Computed values

| Crystal | Symmetry | Functional | net spin moment [μB/atom] |
|---|---|---|---|
| AsMn2Pd5 | Pbam | r2SCAN | 0.0 |